With DFT (PBE), we obtain for YScO3 in P63/mmc (+3% biaxial strain in the (0001) plane) an a-axis lattice constant of 3.689 Å, a lattice constant c of 12.03 Å, a density of 4.259 g/cm³, an average nearest-neighbor distance of 2.122 Å, a smallest first-neighbour distance of yttrium of 2.336 Å and a maximum first-shell Y–neighbour separation r_max of 2.336 Å. As measured, unstrained YScO3 (perovskite, Pnma) has a density of 4.931 g/cm³ (from unit-cell volume).
With PBE+D3(BJ), we obtain for gallium selenide in Fm-3m, #225 a density of 6.089 g/cm³, an average nearest-neighbor distance of 2.727 Å, an a-axis lattice constant of 5.454 Å and a closest interatomic contact involving gallium of 2.727 Å. Measurements on GaSe (hexagonal (lamellar)) find a density of 5.01 g/cm³.